DFT results

compound, space group, system, method, remark, result
alpha-Ge, -, "lithium substitutional, charge state -3, off-site Li (interstitial–vacancy-like), free-carrier scattering neglected, defect concentration 1×10²⁰ cm⁻³", r²SCAN + T-matrix and Boltzmann transport, "this method missed its lab check on dopants that give free carriers; rough, as its electronic state depends on the k-points; rough, as an atom is too loosely held to be harmonic; sensitive to a small gap between the defect's levels", phonon thermal conductivity at 300 K with the defect's mass mismatch but unchanged force constants 51.1 W/m-K; κ_lat at 300 K with the defect modeled as a pure force-constant perturbation 21.8 W/m-K
zinc-blende AlAs, "F-43m, #216", "aluminum-site tungsten, q = +1, 2S = 2, no scattering by free electrons or holes", PBEsol (partly with r²SCAN force constants) + T-matrix and Boltzmann transport, the same calculation in r2SCAN missed its lab check on dopants that give free carriers; the defect's scattering is probably a little low; leaves out scattering by the defect's spin or reorientation, lattice heat conductivity for 1 × 10¹⁷ defects per cubic centimetre at 300 K 70.1 W/m-K; lattice component of the thermal conductivity at 300 K with 1 × 10¹⁸ defects per cm³ 66.7 W/m-K; phononic thermal conductivity at 300 K with 1 × 10¹⁹ defects per cubic centimetre 51.2 W/m-K; κL at 300 K with 1 × 10²⁰ defects/cm³ 24.5 W/m-K; phonon thermal conductivity at 300 K and a defect density of 1 × 10²¹ cm⁻³ 8.15 W/m-K